First-principles data

the Mn-doped (20-21)[1-210] symmetric tilt GB in hcp Ru (Γ = 1/0.72 atoms/nm²) was studied in PBEsol (remark: the same calculation in r2SCAN missed its lab check), where its segregation energy from a substitutional site in bulk Ru (negative if bound) (most stable site) equals -0.04 eV.